First-principles data

We ran PBEsol on r2SCAN geometries on gallium replacing carbon (Ga<sub>C</sub>) in HfC [Fm-3m] (chemical potentials bounded by the elemental phases or spontaneous vacancy formation, competing compounds not considered) (remark: not checked against measurements) and found that its dissolution energy of Ga from bulk Ga (Hf-rich) is 2.46 eV and its dissolution energy of Ga from bulk Ga (C-rich) is 3.68 eV.
When an extra cadmium atom in porous organosilicate glass (SiCOH) with a 2:3 methyl-to-Si ratio (q = +2 e, Fermi level in mid-gap, arithmetic mean over the global-minimum sites of the cells) is calculated with HSE06 on r2SCAN geometries (remark: not checked against measurements; the glass is a bond-switching model), the solution energy relative to a free Cd atom is 2.44 eV.